MoBiAs [C2/m] / DFT-PBEsol / DOS near EF (about ±0.2 eV): 0.649 states/eV per atom / GH: 23.95 GPa / VRH Young's modulus: 63.51 GPa / polycrystalline Poisson's ratio ν (Hill average): 0.326 / vL (polycrystal): 3.115 km s⁻¹ / vt (polycrystal): 1.582 km s⁻¹
barium strontium silicide Ba₂SrSi₆ [R-3] / DFT (LDA) / calculated electronic band gap: 0.00 eV
indium gallium arsenide In₄GaAs₅ [I-4] / PBEsol0+SOC / calculated electronic band gap: 1.06 eV; vs experimental value: Ga0.2In0.8As (alloy, F-43m): band gap 0.51 eV (film, 300 K, direct, epitaxial single crystal on (100) GaAs, n = 1e17 to 1e18 cm-3, electroreflectance)
rubidium thallium tantalum oxide RbTl₂TaO₄ [Cm] / TPSSh / calculated electronic band gap: 3.85 eV
rock-salt zinc oxide [Fm-3m], +5.4% shear strain between [110] and [001] / rigid-ion Morse (force field) / E_strained − E_unstrained: 10.19 meV/atom / shear component of the stress tensor: 6.682 GPa
GeSi2 [I41/amd] / DFT (r2SCAN) / calculated electronic band gap: 0.65 eV
BCd₂Cl₂CsO₃ [R32] / DFT-PBEsol / static relative permittivity: 5.7
Ca-Au-Ag-Zn compound CaAu₂AgZn₂ [P-3m1] / HSE03 / cell volume per atom: 19.6 Å³/atom
Ta-Cd compound Ta₈Cd [I4/mmm] / MS0 / DOS near EF (about ±0.2 eV): 0.867 states/eV per atom
Cu-Sn compound Cu₃Sn [P6₃/mmc], +3% biaxial strain in the (11-20) plane / hybrid DFT (HSE06) / DOS near EF (about ±0.2 eV): 0.193 states/eV per atom / E_strained − E_unstrained: 12.40 meV/atom / mean in-plane normal stress in the tension-positive convention: 4.940 GPa
Mo2TiSi3 [Amm2] / DFT (r2SCAN) / unit-cell parameter a: 4.552 Å / cell length b: 4.570 Å / unit-cell parameter c: 8.187 Å / theoretical density: 6.318 g/cc / average nearest-neighbor distance: 2.618 Å / min. Mo–1NN distance: 2.590 Å
CN₃Nb₂Ti₂ [P2/m] / hybrid DFT (HSE06) / DOS near EF (about ±0.2 eV): 0.384 states/eV per atom
TiAl3-type InPd₃ [I4/mmm], at 7.5 GPa / optB88-vdW / lowest optical-branch frequency at the BZ center (negative for an imaginary mode): 142.2 cm^-1
Cu-Ag compound CuAg [P6/mmm] / PET-OMat-S (machine-learned potential) / elastic constant C44: 20.16 GPa / polycrystalline Poisson's ratio ν (Hill average): 0.356 / vL (polycrystal): 3.880 km s⁻¹ / vt (polycrystal): 1.836 km s⁻¹ / Debye characteristic temperature from elastic data: 239.0 K
Ca-Ru-Zn compound Ca₂RuZn₆ [P-3m1] / optB88-vdW / DOS near EF (about ±0.2 eV): 0.414 states/eV per atom
YScAl2N4 [P2/m], +3.6% biaxial strain in the (001) plane, other dimensions held / mBEEF / calculated electronic band gap: 1.22 eV
Y-Au compound YAu₅ [P6/mmm] / LDA (VWN) / calculated electronic band gap: 0.00 eV
C₅GeSi₄ [P3m1] / PET-MAD-S 1.6 (machine-learned potential) (remark: without LO-TO splitting) / highest optical phonon frequency at Γ: 905 cm^-1
Mg-Sc-Pt-Ga compound MgScPt₂Ga₂ [P-3m1] / DFT (r2SCAN) / cell volume per atom: 16.7 Å³/atom
Mo-Pt-Al compound Mo₅PtAl₂ [P-4m2] / SevenNet-0 (machine-learned potential) (remark: without LO-TO splitting) / highest optical phonon frequency at Γ: 309 cm^-1
strontium magnesium sulfide Sr₂MgS₃ [P-3m1] / DFT-PBEsol / bulk modulus B: 60 GPa
potassium thallium sulfide KTlS₂ [P-6m2] / DFT-PBEsol / cell volume per atom: 28.7 Å³/atom
AlAsInP [Pmm2], -2.4% biaxial strain in the (010) plane / hybrid DFT (HSE06) / calculated electronic band gap: 1.64 eV
Au₄Rb₄SSe₂Te [Imm2] / DFT-PBEsol / cell volume per atom: 32.6 Å³/atom
Gd₄O₄SSe [C2/m] / DFT-PBEsol / E_form: -3.18 eV/atom
Ta-Al compound TaAl [P-6m2] / TM / DOS near EF (about ±0.2 eV): 0.467 states/eV per atom / mean Fermi speed: 6.072 10⁵ m/s
Ta2PtTi3 [R-3m] / r2SCAN+SOC / cell volume per atom: 16.8 Å³/atom
ruthenium cobalt silicide RuCo₂Si₃ [P4/mmm] / DFT (LDA) / cell volume per atom: 10.8 Å³/atom
AgF2 [P21/c] / DFT-PBEsol / min. Ag–1NN distance: 2.074 Å / longest Ag bond length in the first coordination shell: 2.088 Å
K-Sr-Mg compound KSrMg₄ [F-43m] / MACE-MPA-0 (machine-learned potential) / bulk modulus B: 21 GPa
magnesium zinc sulfide MgZn₃S₄ [P-43m], -3% biaxial strain in the (001) plane / DFT (r2SCAN) / cell volume per atom: 19.8 Å³/atom
barium tungsten oxide Ba₂WO₅ [Pnma] / DFT (r2SCAN) / cell volume per atom: 15.3 Å³/atom